First-principles data

At the r2SCAN meta-GGA level, the 121Sb Mössbauer spectrum of monoclinic PdSbO4 in #13 shows an isomer shift against InSb (Sb) of 7.09 mm/s, a quadrupole coupling (Sb) of 1.27 mm/s, a field gradient Vzz (Sb) of -2.90 ×10²¹ V/m² and a field gradient's asymmetry (Sb) of 0.63.

According to r2SCAN meta-GGA, the 121Sb Mössbauer spectrum of rhombohedral Cd2ScSbO6 in #146 has an isomer shift against InSb (Sb) of 8.29 mm/s, a quadrupole coupling (Sb) of -0.17 mm/s, a field gradient Vzz (Sb) of 0.38 ×10²¹ V/m² and a field gradient's asymmetry (Sb) of 0.00.